{"formula": "2H-tungsten diselenide", "sg": "P6_3/mmc, no. 194", "case": "tantalum-oxygen pair (Ta_W–O_Se), 2H structure with measured lattice constants, Cs-symmetric defect in charge state -1", "xc": "HSE06", "interatomic distance d_O–W from the defect O, averaged over 2 adjacent W atoms [Å]": 2.063}